{"compound": "LaNiAl3", "space_group": "Pnma", "method": "DFT (r2SCAN)", "Drude plasma frequency [eV]": 3.14, "root mean square (RMS) electron velocity on the Fermi surface [×10⁵ m/s]": 3.83, "figure of merit ρ0λ [×10⁻¹⁶ Ω m²]": 21.1, "ωp,min [eV]": 2.12, "highest plasma frequency ωp in any direction [eV]": 4.42, "ρ × λ (best axis) [×10⁻¹⁶ Ω m²]": 10.9}